1. amorphous InGaZnO<sub>4</sub> (a-InGaZnO<sub>4</sub>), In atom (bonded to 6 O; 3.56 Å from the defect) at interstitial H (charge -1; as a hydroxyl; nearest metals Ga at 2.4 Å, Zn at 2.7 Å, In at 2.7 Å, Ga at 2.9 Å and Ga at 3.0 Å): DFT (r2SCAN) (remark: such values missed their lab check, which had only other elements; a learned potential made the glass; metals trap two of the electrons, and in HSE06 such forms are almost never as stable as charge +1; includes a lasting rearrangement of the glass) ¹¹⁵In NQCC (C_Q) 264 MHz, EFG asymmetry parameter η 0.73
2. amorphous In-Zn oxide (In:Zn = 1:1), In atom (bonded to 6 O; 2.55 Å from the defect) at an O vacancy holding one H (charge -1; as H on metal; the missing O was bonded to 4 In; nearest metals In at 1.9 Å, In at 2.1 Å, In at 2.3 Å, In at 2.6 Å and Zn at 3.1 Å): DFT (r2SCAN) (remark: such values missed their lab check, which had only other elements; a learned potential made the glass; it may ionize in a larger cell; metals trap two of the electrons, and in HSE06 such forms are almost never as stable as charge +1; the sign means little, as η is near 1) ¹¹⁵In NQCC (C_Q) -278 MHz, EFG asymmetry parameter η 0.94
3. amorphous In-Ga oxide (In:Ga = 3:1), In atom (bonded to 5 O; 2.72 Å from the defect) at interstitial H (charge -1; as a hydroxyl; nearest metals In at 2.5 Å, In at 2.7 Å, In at 2.7 Å, In at 2.7 Å and In at 2.8 Å): HSE06 on r2SCAN geometries (remark: such values missed their lab check, which had only other elements; a learned potential made the glass; it may ionize in a larger cell; metals trap two of the electrons, and in HSE06 such forms are almost never as stable as charge +1) ¹¹⁵In NQCC (C_Q) 290 MHz
4. amorphous 1:1:2 indium-gallium-zinc oxide, In atom (bonded to 4 O; 3.25 Å from the defect) at interstitial H (charge -1; as a hydroxyl; nearest metals Zn at 2.5 Å, In at 2.6 Å, Zn at 2.6 Å, Zn at 2.9 Å and Zn at 3.0 Å): LAK on r2SCAN geometries (remark: such values missed their lab check, which had only other elements; a learned potential made the glass; it may ionize in a larger cell; metals trap two of the electrons, and in HSE06 such forms are almost never as stable as charge +1; includes a lasting rearrangement of the glass) ¹¹⁵In NQCC (C_Q) -235 MHz
5. amorphous 2:2:1 indium-gallium-zinc oxide, In atom (bonded to 6 O at 2.07 to 2.44 Å), defect-free quenched configuration #4: LAK on r2SCAN geometries (remark: such values missed their lab check, which had only other elements; a learned potential made the glass) ¹¹⁵In NQCC (C_Q) 374 MHz
6. amorphous In-Ga oxide (In:Ga = 1:2), In atom (neighbours O at 2.10, 2.14, 2.15 and 2.29 Å; H at 1.85 Å; nearest metal Ga at 3.08 Å; 1.85 Å from the defect) at an O vacancy holding one H (charge +1; as H on metal; the missing O was bonded to 2 In and 2 Ga; nearest metals Ga at 1.8 Å, Ga at 2.2 Å, In at 2.3 Å, In at 2.7 Å and Ga at 3.5 Å): DFT (r2SCAN) (remark: such values missed their lab check, which had only other elements; a learned potential made the glass; includes a lasting rearrangement of the glass) ¹¹⁵In NQCC (C_Q) 117 MHz, EFG asymmetry parameter η 0.35
7. amorphous In<sub>2</sub>O<sub>3</sub> (a-In<sub>2</sub>O<sub>3</sub>), In atom (bonded to 6 O; 3.70 Å from the defect) at an O vacancy (charge 0; the missing O was bonded to 3 In; nearest metals In at 1.5 Å, In at 1.8 Å, In at 3.0 Å, In at 3.6 Å and In at 3.7 Å): HSE06 on r2SCAN geometries (remark: such values missed their lab check, which had only other elements; a learned potential made the glass) ¹¹⁵In NQCC (C_Q) 109 MHz
8. amorphous 5:1:6 indium-gallium-zinc oxide, In atom (bonded to 5 O and 1 H; to 6 O without the defect; 1.93 Å from the defect) at an O vacancy holding one H (charge +1; as H on metal; the missing O was bonded to 1 In and 3 Zn; nearest metals Zn at 1.8 Å, In at 2.1 Å, Zn at 2.4 Å, Zn at 2.4 Å and In at 3.6 Å): LAK on r2SCAN geometries (remark: such values missed their lab check, which had only other elements; a learned potential made the glass) ¹¹⁵In NQCC (C_Q) 79 MHz
9. amorphous 5:1:3 indium-gallium-zinc oxide, In atom (neighbours O at 2.05, 2.12 and 2.16 Å; H at 1.71 and 2.39 Å; nearest metal Zn at 2.99 Å; 1.71 Å from the defect) at an O vacancy holding two H (charge 0; as two H on metals; the missing O was bonded to 3 In and 1 Ga; nearest metals Ga at 1.9 Å, In at 2.3 Å, In at 2.3 Å, In at 2.4 Å and In at 3.5 Å): HSE06 on r2SCAN geometries (remark: such values missed their lab check, which had only other elements; a learned potential made the glass) ¹¹⁵In NQCC (C_Q) -462 MHz, EFG asymmetry parameter η 0.65
10. amorphous 3:1:2 indium-gallium-zinc oxide, In atom (bonded to 5 O; to 6 O without the defect; 3.77 Å from the defect) at interstitial H (charge +1; as a hydroxyl; nearest metals Zn at 2.4 Å, In at 2.5 Å, Ga at 2.6 Å, Ga at 2.9 Å and In at 2.9 Å): LAK on r2SCAN geometries (remark: such values missed their lab check, which had only other elements; a learned potential made the glass; includes a lasting rearrangement of the glass) ¹¹⁵In NQCC (C_Q) -219 MHz
11. amorphous 10:1:1 indium-gallium-zinc oxide, In atom (bonded to 5 O; to 6 O without the defect; 2.29 Å from the defect) at an O vacancy (charge +2; the missing O was bonded to 4 In; nearest metals In at 2.3 Å, In at 2.4 Å, In at 2.4 Å, In at 2.8 Å and In at 3.4 Å): LAK on r2SCAN geometries (remark: such values missed their lab check, which had only other elements; a learned potential made the glass) ¹¹⁵In NQCC (C_Q) 288 MHz
12. amorphous 2:1:1 indium-gallium-zinc oxide, In atom (with a share of the trapped electrons; neighbours O at 2.11, 2.22, 2.23 and 2.42 Å; nearest metal Zn at 2.56 Å; 2.94 Å from the defect) at an O vacancy holding one H (charge -1; as H on metal; the missing O was bonded to 2 In and 2 Zn; nearest metals Zn at 1.5 Å, Zn at 2.1 Å, In at 2.5 Å, In at 2.5 Å and In at 2.9 Å): HSE06 on r2SCAN geometries (remark: such values missed their lab check, which had only other elements; a learned potential made the glass; it may ionize in a larger cell; metals trap two of the electrons, and in HSE06 such forms are almost never as stable as charge +1; includes a lasting rearrangement of the glass) ¹¹⁵In NQCC (C_Q) 393 MHz, EFG asymmetry parameter η 0.57
13. amorphous 2:1:2 indium-gallium-zinc oxide, In atom (bonded to 5 O; 3.74 Å from the defect) at an O vacancy (charge +2; the missing O was bonded to 1 In, 1 Ga and 1 Zn; nearest metals Zn at 2.3 Å, Ga at 2.7 Å, In at 3.0 Å, In at 3.1 Å and Ga at 3.4 Å): DFT (r2SCAN) (remark: such values missed their lab check, which had only other elements; a learned potential made the glass) ¹¹⁵In NQCC (C_Q) 270 MHz, EFG asymmetry parameter η 0.38
14. amorphous 4:2:3 indium-gallium-zinc oxide, In atom (bonded to 5 O and 1 H; to 6 O without the defect; 2.02 Å from the defect) at an O vacancy holding one H (charge -1; as H on metal; the missing O was bonded to 2 In and 2 Zn; nearest metals In at 2.1 Å, Zn at 2.2 Å, Zn at 2.3 Å, In at 2.4 Å and In at 2.8 Å): LAK on r2SCAN geometries (remark: such values missed their lab check, which had only other elements; a learned potential made the glass; it may ionize in a larger cell; metals trap two of the electrons, and in HSE06 such forms are almost never as stable as charge +1) ¹¹⁵In NQCC (C_Q) 170 MHz
15. amorphous 4:1:1 indium-gallium-zinc oxide, In atom (bonded to 6 O; 2.73 Å from the defect) at interstitial H (charge +1; as a hydroxyl; nearest metals Zn at 2.4 Å, In at 2.5 Å, In at 2.6 Å, In at 2.7 Å and In at 2.7 Å): HSE06 on r2SCAN geometries (remark: such values missed their lab check, which had only other elements; a learned potential made the glass) ¹¹⁵In NQCC (C_Q) 132 MHz
16. amorphous 3:2:1 indium-gallium-zinc oxide, In atom (bonded to 5 O; 2.86 Å from the defect) at an O vacancy (charge 0; the missing O was bonded to 2 In and 2 Ga; nearest metals In at 1.9 Å, Ga at 2.2 Å, In at 2.3 Å, Ga at 2.4 Å and In at 2.9 Å): LAK on r2SCAN geometries (remark: such values missed their lab check, which had only other elements; a learned potential made the glass) ¹¹⁵In NQCC (C_Q) 86 MHz